Calculations on Li3Ge [Fm-3m] with PBEsol yield a wavenumber of the lowest-lying optical phonon at the Brillouin zone centre (negative if imaginary) of 224.5 cm⁻¹.
With PBE, we obtain for scandium orthotantalate [I-4m2, No. 119] a wavenumber of the lowest-lying optical phonon at the Brillouin zone centre (negative if imaginary) of 97.23 cm⁻¹, a mean clamped-ion dielectric constant of 4.751, a polarization-averaged long-wavelength refractive index of 2.180 and an optical anisotropy Δn (ne − no) of -0.086.
Calculations on half-Heusler yttrium platinum bismuth (under uniaxial strain of +1.6% in the [001] direction) with r2SCAN yield a wavenumber of the lowest-lying optical phonon at the Brillouin zone centre (negative if imaginary) of 108.3 cm⁻¹.
Calculations on GaTa [Cmmm] with r2SCAN yield a wavenumber of the lowest-lying optical phonon at the Brillouin zone centre (negative if imaginary) of 62.78 cm⁻¹.
With revPBE+D3(BJ), we obtain for InTe [P63/mmc] a wavenumber of the lowest-lying optical phonon at the Brillouin zone centre (negative if imaginary) of 20.98 cm⁻¹.
With rev-vdW-DF2, we obtain for HfZr₂S₆ [P-3m1, No. 164] a wavenumber of the lowest-lying optical phonon at the Brillouin zone centre (negative if imaginary) of 23.00 cm⁻¹.
Calculations on HfTiNbN3 [P3m1] with PET-MAD-S 1.6 (machine-learned potential) yield a wavenumber of the lowest-lying optical phonon at the Brillouin zone centre (negative if imaginary) of 110.4 cm⁻¹.
Calculations on niobium trialuminide [Cmmm, No. 65] with r2SCAN yield a wavenumber of the lowest-lying optical phonon at the Brillouin zone centre (negative if imaginary) of 47.85 cm⁻¹.